bare Ru(0001) versus methylated amorphous SiO2 (a model of SiOCH), with 2.8 Si-CH3 and 1.4 OH per nm², initial uptake of bis(ethylcyclopentadienyl)ruthenium after the inhibitor benzotriazole (100 Pa; a full layer wherever it stays), precursor at 10 Pa
functional: transition-state theory on optB88-vdW//r²SCAN+rVV10 (no better than guessing on published processes)
remark: r2SCAN+rVV10 missed its lab check on sticking probabilities; first steps on ideal surfaces, not a film's selectivity; one patch of a glass that a learned potential made; the limits are for a further step that takes 1 s or no time; the slab may have a lower form; this approach missed its lab check on selectivity; uptake on Ru(0001) may be too high; uptake on SiOCH may be too high
lower bound on the orders of magnitude by which uptake is faster on Ru(0001) than on SiOCH at 150 °C: 14.4
log10(uptake rate on Ru(0001) / uptake rate on SiOCH) at 150 °C, upper limit: 18.1